Calculated properties

1. O vacancy with added SH near the interface of amorphous SiO2 on amorphous InGaZnO4, 1.3 Å into the amorphous InGaZnO4 from interface 1: HISS (remark: one site in one model; the glass itself may hold the carrier; the passivant doesn't stay bonded at the defect; includes a wider rearrangement of the stack; an unsure charge correction; the same calculation in HSE06 missed its lab check) transition level above valence band of amorphous InGaZnO4 (+6/+5) 0.82 eV